gas-phase dissociation SnH3(OiPr)⁻ → SnH3⁻ + OiPr by ωB97M-V//ωB97X-D3(BJ) (remark: not checked against measurements) => 0 K dissociation energy 1.45 eV